Crystal	Space group	Case	Method	Remark	Result
HBr/m-ZrO2(-111) at a coverage of 5.3 HBr per nm², starting from the clean surface	-	removal of one surface atom as H2O(g), cell area 1.33 nm²	RPBE//r2SCAN+rVV10	not checked against measurements; a rebuilt layer, which a real surface needn't reach; an upper bound	removal energy (at the easiest site found, with any ligands taken from the surface) 0.60 eV
orthorhombic hafnium oxide (HfO2)	Pca21, #29	Y_Hf-Zr_Hf complex, charge +1, spin 1, about C1 symmetry, nucleus: O with 3 Hf at 2.13 to 2.27 Å and 1 O at 2.34 Å, with the most spin	DD-PBE0 on HSE06 geometries	the electron may be partly the host's own	isotropic ¹⁷O hyperfine coupling a -25.2 MHz; axial ¹⁷O hyperfine coupling b (A∥ = a + 2b) -44.5 MHz; quadrupole coupling eQVzz/h of ¹⁷O -8.63 MHz; net spin on the atom (in its Voronoi cell) 0.570 electrons
(0001) face of beta-Si3N4 carrying 6.0 NH2 sites and 6.0 NH sites per nm²	-	band of the symmetric Si-N stretch of NH bonded to two Si (mixed with the symmetric Si-O stretch of O bonded to C and Si; one mode per cell) at the reacting site after the step N-H* + SiPh(OMe)3 → N-SiPh(OMe)2* + MeOH, simulation cell of 1.5 nm²	rev-vdW-DF2	the product may have lower forms	mean length of the stretching bonds 1.735 Å
HZO (HfZrO4)	Pc, #7	Fe_Hf center, polar orthorhombic phase, Hf and Zr in alternate (001) planes, charge +1, spin 5/2, about C1 symmetry, nucleus: O with 1 Fe at 1.88 Å, 1 Hf at 2.11 Å and 1 Zr at 2.23 Å, 1.88 Å from the atom with the most spin	r2SCAN on HSE06 geometries	a lower, rearranged state exists; in a test radical the isotropic part was over 25% off the all-electron value	isotropic ¹⁷O hyperfine coupling a -6.54 MHz; axial ¹⁷O hyperfine coupling b (A∥ = a + 2b) -4.78 MHz
amorphous InGaZnO4	-	In atom (with a share of the trapped electrons; neighbours O at 2.10, 2.12, 2.18 and 2.34 Å; nearest metal In at 2.93 Å; 1.58 Å from the defect) at an O vacancy with one H 4.2 Å away (charge -1; as H on metal; the missing O was bonded to 2 In, 1 Ga and 1 Zn; the metals nearest to the vacant site are In at 1.6 Å, In at 2.0 Å, Zn at 2.2 Å, Ga at 3.3 Å and Ga at 3.4 Å)	r2SCAN ΔSCF	not checked against measurements; a learned potential made the glass; metals trap two of the electrons, and in HSE06 such forms are almost never as stable as charge +1; without the cell's charged background, about 0.2 eV higher per unit of positive charge	core-level In 3d binding-energy shift (relative to its element's mean in the defect-free film) -0.45 eV
vacancy on an O site near the interface of SiO2 with polar-face 4H-SiC (structure model 3)	-	3.8 Å inside the amorphous SiO2 layer from interface 1, which it forms with the Si face ((0001)) of 4H-SiC, at a site with 2 bonds to Si	HISS	one site in one model; a metastable level in HSE06; includes a wider rearrangement of the stack; the carrier is trapped on other atoms nearby; its rebonding leaves an atom further out short of a bond; the same calculation in HSE06 missed its lab check	transition level above valence band of 4H-SiC (+1/0) 1.07 eV
the reaction CH3OH* → CH2OH* + H* on Mo(321) precovered with 6.3 I per nm²	-	1.11 nm² cell	r2SCAN+rVV10//rev-vdW-DF2	the same calculation in rev-vdW-DF2 missed its lab check on clean surfaces' barriers; the layer rearranges into a higher form than its reference, and a lower one may exist	activation barrier from the adsorbed reactant 1.09 eV; reverse activation barrier from the separately adsorbed products 1.20 eV; energy of the transition state relative to the gas-phase reactant 0.23 eV; energy of the transition state less that on the clean surface, both relative to the gas 0.74 eV
a shorted capacitor of wurtzite AlN (0001) between Pt(111) electrodes	-	8 cation planes thick, fcc Pt strained to fit the film, abrupt single-domain model, with 1/3 N removed and 1/3 O added for each outermost cation at its top interface, polarized toward the top interface	RPBE on r2SCAN+rVV10 geometries	not checked against measurements; an electrode reconstructed; an electrode reconstructed in the reference capacitor; includes any change in the interface's reconstruction	energy change from the stoichiometric interface (relative to N2 and O2 at 0 K, uncorrected) -3.11 eV per N replaced
HCl-treated α-cristobalite SiO2(101), 4.9 single silanols and 4.9 added HCl per nm²	-	one impact of a neutral 50 eV Ar atom, normal incidence, aimed 0.1 Å from the highest Si atom, on a line passing 1.42 Å from Cl 2.3 Å above the top and 0.07 Å from H 0.8 Å above the top, slab at 0 K	r2SCAN molecular dynamics	not checked against measurements; one trajectory, not a mean	kinetic energy of the HCl (loose before the impact) ejected from the front (the lower of its 2 distinct values) 2.10 eV; kinetic energy of the HCl (loose before the impact) ejected from the front (the higher of its 2 distinct values) 2.81 eV; exit angle of the HCl (loose before the impact) ejected from the front (from the normal, the lower of its 2 distinct values) 21 degrees; exit angle of the HCl (loose before the impact) ejected from the front (from the normal, the higher of its 2 distinct values) 40 degrees; rotational and vibrational kinetic energy of the HCl (loose before the impact) ejected from the front (as it comes clear, the lower of its 2 distinct values) 0.00 eV; rotational and vibrational kinetic energy of the HCl (loose before the impact) ejected from the front (as it comes clear, the higher of its 2 distinct values) 0.78 eV
cubic iridium (Ir)	Fm-3m, #225	(111) cleavage through a layer of interstitial B, B coverage 3.91 atoms nm⁻² or 1 per 4 primitive 1×1 cells, no net cell charge, cleavage through a 2.22 Å interlayer gap	r2SCAN	-	rigid separation energy (at a rigid opening of 0.25 Å) 0.469 J/m²; rigid separation energy (at a rigid opening of 0.45 Å) 1.150 J/m²; rigid separation energy (at a rigid opening of 0.65 Å) 1.855 J/m²; rigid separation energy (at a rigid opening of 0.9 Å) 2.621 J/m²; rigid separation energy (at a rigid opening of 1.4 Å) 3.622 J/m²; rigid separation energy (at a rigid opening of 2.2 Å) 4.255 J/m²
Ni(111) with 1.2 Br per nm² on its terrace	-	etch step *Ni + *Br → NiBr(g) (the Ni is an adatom, and takes Br from the terrace), 0.83 nm² cell	RPBE//r2SCAN+rVV10	not checked against measurements; the open-shell product is less sure	overall barrier (largest rise from any state to a later one, desorption included) 2.57 eV
the reaction CH2C(CH2)NH2* → CH2C(CH2)NH* + H* on Al/Cu-terminated η2-CuAl(001) (axes b < c < a)	-	-	harmonic transition-state theory on rev-vdW-DF2	this method missed its lab check on barriers	log10 of the forward rate constant in s⁻¹ (200 °C) 2.9; log10 of the forward rate constant in s⁻¹ (300 °C) 4.6; log10 of the forward rate constant in s⁻¹ (400 °C) 5.8; log10 of the backward rate constant in s⁻¹ (300 °C, per site at unit coverages) 0.6